DFT results

the aqueous cleavage of the Si-O bond of Si(OH)3-OH by H3PO4, no further explicit waters, etchant at 1 mol/L, associative path by PBE0-D3(BJ)/SMD//B3LYP-D4 (remark: this method missed its lab check) => Gibbs energy of the reactant complex relative to the separated reactants (25 °C) 9.9 kJ/mol, Gibbs energy of the first transition state relative to the separated reactants (Si-O forms and H transfer, 25 °C) 55.8 kJ/mol, Gibbs energy of the first intermediate relative to the separated reactants (adduct, 25 °C) 35.7 kJ/mol, Gibbs energy of the second intermediate relative to the separated reactants (adduct, 25 °C) 33.4 kJ/mol, Gibbs energy of the second transition state relative to the separated reactants (Si-O breaks, 25 °C) 35.8 kJ/mol, Gibbs energy of the product complex relative to the separated reactants (25 °C) -1.7 kJ/mol